DFT results

With DD-PBE0 on HSE06 geometries, we obtain for the niobium-vacancy pair (Nb_Zr–V_O) in monoclinic zirconia (charge 0, spin 1/2, on the O site with 4 Zr at a mean 2.21 Å, about C1 symmetry, nucleus: Nb with 6 O at 2.04 to 2.26 Å, part of the defect and with the most spin) (remark: transition-metal guests' couplings missed their lab check; much of the isotropic part may be the PAW potential's error; the PAW potential put a test molecule's isotropic part far off; the orbital term is left out, and may be large) a ⁹³Nb isotropic hyperfine coupling constant of -160 MHz. With PBEsol on HSE06 geometries, we obtain for the niobium-silicon pair (Nb_Hf–Si_Hf) in monoclinic hafnium oxide (No. 14) (charge -2, spin 1/2, about C1 symmetry, nucleus: Nb with 7 O at 2.09 to 2.30 Å, part of the defect and with the most spin) (remark: transition-metal guests' couplings missed their lab check; may be spin-contaminated; much of the isotropic part may be the PAW potential's error; the PAW potential put a test molecule's isotropic part far off; the orbital term is left out, and may be large) a ⁹³Nb isotropic hyperfine coupling constant of -274 MHz.